{"compound": "Rb2LiPbF6", "space_group": "R-3m", "method": "DFT-r2SCAN", "volume [A^3/atom]": 18}
{"compound": "Si3CCl8", "space_group": "P-1", "method": "r²SCAN+rVV10", "electron effective mass m* [m0]": 1.70}
{"compound": "Sc3Pd3Al2", "space_group": "P63/mcm", "method": "DFT-r2SCAN", "Sc-3d N(E_F) per eV per Sc atom": 0.99, "Pd-4d N(E_F) per eV per Pd atom": 0.14, "Al-3p N(E_F) per eV per Al atom": 0.45}
{"compound": "Rb2CdMnF6", "space_group": "Fm-3m", "method": "r²SCAN+U shifted to the HSE06 gap", "static index of refraction (electronic only)": 1.51, "ion-clamped dielectric constant": 2.29, "index of refraction at 589 nm": 1.53, "ν_d": 60, "direct optical absorption onset E_onset at 1 μm⁻¹ [eV]": 4.78, "calculated energy difference ΔE (absorption onset minus band gap) [eV]": 0.96}
{"compound": "Cs2RbCa2Cl7", "space_group": "I4/mmm", "method": "r²SCAN+rVV10", "calculated smallest direct band-gap energy E_g,dir [eV]": 5.92}
{"compound": "Rb2MgI2Cl2", "space_group": "I4/mmm", "method": "r²SCAN+rVV10 shifted to the HSE06 gap", "direct optical absorption onset E_onset at 1 μm⁻¹ [eV]": 4.85, "calculated energy difference ΔE (absorption onset minus band gap) [eV]": 0.20, "direct optical absorption onset E_onset at 10 μm⁻¹ [eV]": 6.07, "direct-transition absorption coefficient α(589 nm) [per μm]": 0.00, "limiting efficiency of a 0.5-micrometre-thick solar cell based on the direct absorption spectrum [%]": 0.0}
{"compound": "Mn2TiO4", "space_group": "P4322", "method": "r²SCAN+U", "Ti atomic magnetic moment μ(Ti) [μB]": -0.04}
{"compound": "La5Pd2Au5", "space_group": "C2/m", "method": "DFT-r2SCAN", "Fermi-level DOS including spin-orbit effects [per eV per atom]": 0.58}
{"compound": "NiIr", "space_group": "R-3m", "method": "DFT-r2SCAN", "Drude plasma energy ħΩ_p [eV]": 6.30, "rms band velocity at the Fermi level [×10⁵ m/s]": 4.31, "bulk resistivity × electron mean free path [×10⁻¹⁶ Ω m²]": 5.94, "smallest principal plasma frequency [eV]": 5.22, "plasma frequency along the direction where it is highest [eV]": 6.77, "resistivity–mean free path product along the best axis [×10⁻¹⁶ Ω m²]": 5.26}
{"compound": "CuAl3", "space_group": "P4_2/n", "method": "DFT-r2SCAN", "Re ε_r at 633 nm wavelength": -31, "Im(ε) at 633 nm": 38}
{"compound": "C10H12CoNO7P", "space_group": "P-1", "method": "r²SCAN+rVV10", "closest Co–O contact distance [Å]": 2.06}
{"compound": "Ca5Mg3", "space_group": "P4/mmm", "method": "DFT-r2SCAN", "mean Bader charge on calcium atoms [e]": 1.10, "mean Bader charge on magnesium atoms [e]": -1.84}
{"compound": "LaAu4Sn12", "space_group": "Im-3", "method": "DFT-r2SCAN", "L*": 86, "color coordinate a*": 1, "b* coordinate in CIELAB colour space": 0.00, "metric chroma C*_ab": 1}
{"compound": "C14H16N2OPd", "space_group": "P-1", "method": "r²SCAN+rVV10", "electron effective mass m* [m0]": 14.00}
{"compound": "Sc2PuI6", "space_group": "C2/m", "method": "r²SCAN+rVV10", "hole effective mass along the a axis [m0]": 0.83, "hole effective mass along the b axis [m0]": 1.4}
{"compound": "Bi5In2O12", "space_group": "C2/m", "method": "DFT-r2SCAN", "⟨V_Bader⟩(Bi) [Å3]": 16.9, "⟨V_Bader⟩(In) [Å3]": 11.4, "⟨V_Bader⟩(O) [Å3]": 14.0}
{"compound": "MnNi7As2Te2", "space_group": "I4/mmm", "method": "DFT-r2SCAN", "magnitude of m_s(Mn) with SOC [μB]": 3.64, "total spin magnetization with SOC [μB per formula unit]": 4.33}
{"compound": "NaLa(CO3)2", "space_group": "Pmc21", "method": "DFT-r2SCAN", "bulk elastic modulus [GPa]": 76}
{"compound": "Sc3Pd12Sb", "space_group": "P4/mmm", "method": "DFT-r2SCAN", "unscreened free-carrier plasma energy ħω_p [eV]": 3.18, "lowest unscreened intraband plasma energy over electric-field directions [eV]": 2.68, "lowest plasmon energy ħω_pl [eV]": 9.34, "fraction of incident sunlight absorbed by an opaque specimen [%]": 43, "visible light transmittance of a 10 nm film [%]": 14, "hyperbolic window width [eV]": 0.00}
{"compound": "YNbO4", "space_group": "P2/c", "method": "DFT-r2SCAN", "electron effective mass m* [m0]": 2.40}
{"compound": "Ca2NbPt3Ge4", "space_group": "P-4m2", "method": "DFT-r2SCAN", "principal EFG component V_zz at the Ca site [×10²¹ V/m²]": 0.90, "asymmetry parameter η of the Ca EFG tensor": 0.60, "absolute value of eQV_zz/h at the calcium nucleus [MHz]": 0.887, "frequency of the uppermost Ca NQR line [MHz]": 0.183, "principal EFG component V_zz at the Nb site [×10²¹ V/m²]": 1.69, "asymmetry parameter η of the Nb EFG tensor": 0.00}
{"compound": "V4PtGa", "space_group": "Cmc21", "method": "DFT-r2SCAN", "(ρλ)_max (worst transport axis) [×10⁻¹⁶ Ω m²]": 48.5}
{"compound": "Fr2VI5", "space_group": "Fmm2", "method": "r²SCAN+U+rVV10", "volume [A^3/atom]": 48}
{"compound": "PbHClF2", "space_group": "P2_1/m", "method": "r²SCAN shifted to the HSE06 gap + SOC", "static index of refraction (electronic only)": 1.94, "ion-clamped dielectric constant": 3.77, "index of refraction at 589 nm": 1.99, "birefringence Δn at long wavelengths": 0.127, "589 nm birefringence": 0.146, "ν_d": 25}